(21-34) twin boundary in Mg-type Os by r2SCAN (remark: not checked against measurements) → separation energy per unit area with respect to the crystal's relaxed free surfaces 5.66 J/m^2, work of separation of the perfect crystal along the grain boundary planes 8.23 J/m^2
Σ29 (423)[11-2] symmetric tilt grain boundary in bcc Nb by r2SCAN (remark: not checked against measurements) → separation energy per unit area with respect to the crystal's relaxed free surfaces 3.93 J/m^2, work of separation of the perfect crystal along the grain boundary planes 5.02 J/m^2
Σ3 [1-10] (55-7)/(-1-13) asymmetrical tilt grain boundary in diamond-structure carbon by r2SCAN (remark: not checked against measurements; a lower structure may exist; may depend on the cell's size) → separation energy per unit area with respect to the crystal's relaxed free surfaces 9.13 J/m^2
the Σ51 (551)[1-10] symmetric tilt grain boundary in diamond-cubic Ge by r2SCAN (remark: not checked against measurements) → separation energy per unit area with respect to the crystal's relaxed free surfaces 2.05 J/m^2, work of separation of the perfect crystal along the grain boundary planes 2.46 J/m^2